First-principles data

At the r2SCAN+rVV10 level, CdLi₂Te₂(01-12) surface (P3m1) shows a surface energy γ of 0.34 J m⁻².